Crystal, Symmetry, Functional, Result, experimental value
AlB2-type HfB2, P6/mmm, MS2, isotropic shear modulus 258 GPa; isotropic Young's modulus 587 GPa; isotropic Poisson's ratio 0.135; elastic constant C11 642 GPa; elastic constant C12 69.2 GPa; elastic constant C13 135 GPa, "shear modulus = 223 GPa (ceramic), Young's modulus = 520 GPa (approximate value), Poisson's ratio = 0.12 (298 K)"
spinel cadmium ferrite, Fd-3m, optB88-vdW, energy of formation -1.4 eV/atom, formation enthalpy = -1065 kJ/mol (298 K)